[DD-PBE0] fluorine substituting for oxygen in amorphous InGaZnO4 generated with a cooling rate of 3 K/ps, O site with Ga–O = 1.84 Å and In–O = 2.06, 2.12 Å before defect formation (remark: a learned potential made the glass; not checked against measurements; one site in one model): V_O filling energy per ½F2 (charge 0 vacant, +1 occupied, εF at the CBM, negative if energy is released) = -3.87 eV, V_O filling energy per ½F2 (charge +2 vacant, +1 occupied, εF at the CBM, negative if energy is released) = -4.81 eV